Q: What does LDA give for Li<sub>9</sub>PN<sub>2</sub> (R-3m) (remark: doubtful: it includes the strain energy of another functional's geometry)?
A: The energy of mixing from Li3N and Li3P in the P6/mmm structure is 60.70 meV/atom.